First-principles data

compound & case & method & remark & ¹⁷O quadrupolar coupling constant C_Q [MHz] \\
\hline
InGaZnO$_4$ in a low-density amorphous state at 5.24 g/cm³ & O atom (bonded to 2 Ga and 1 Zn; 2.37 Å from the defect) at interstitial H (charge -1; as a hydroxyl; nearest metals In at 2.6 Å, Zn at 2.6 Å, Ga at 3.0 Å, Ga at 3.0 Å and Ga at 3.1 Å) & LAK on r2SCAN geometries & such values missed their lab check; a learned potential made the glass; metals trap two of the electrons, and in HSE06 such forms are almost never as stable as charge +1 & -3.03 \\